DFT results

Sc2PbSnO6 (space group #148) by TM -> hole mass (harmonic mean over directions) 5.870 m_e